{"formula": "defect chalcopyrite zinc indium telluride(100) surface", "xc": "r2SCAN+rVV10", "surface energy [J/m2]": 0.51}
{"formula": "Ti3WO", "sg": "P4/mmm", "xc": "DFT-r2SCAN", "density [g/cm³]": 8.22, "energy above competing phases [meV/atom]": 90, "cohesive energy [eV/atom]": 6.12, "states at Fermi level [per eV per atom]": 0.81}